With GGA-PBEsol, we obtain for PdPtCo2O4 (#10) an electronic DOS in a window of about ±0.4 eV centered on the Fermi energy of 0.310 states/eV per atom.